Calculated properties

Ga4PBiSb2 [R3m]
functional: LDA
remark: doubtful: it includes the strain energy of another functional's geometry
formation energy: -0.07 eV per atom

tetragonal BeAg2SiS4 [I-4]
functional: r2SCAN
mean electronic relative permittivity: 5.856
long-wavelength refractive index (mean over directions): 2.420
birefringence (extraordinary less ordinary index): -0.101